DFT results

r²SCAN gives the Σ17 (530)[001] symmetric tilt grain boundary in diamond-structure germanium a shortest Ge-Ge distance of 2.40 Å.